First-principles data

1. C14H17ClO3S [P21]: r2SCAN+rVV10 electron density of states mass 9.8 m_e, effective density of conduction states at 300 K 7.7e+20 per cm³, distance to the next conduction band 0.00 eV, hole mass 11 m_e, hole density of states mass 8.3 m_e, effective density of valence states at 300 K 6e+20 per cm³
2. C12H7N2O7Pr [Cc, No. 9]: r2SCAN+rVV10 electron density of states mass 4.4 m_e, effective density of conduction states at 300 K 2.3e+20 per cm³, distance to the next conduction band 0.35 eV, hole mass 11 m_e, hole density of states mass 11 m_e, effective density of valence states at 300 K 8.8e+20 per cm³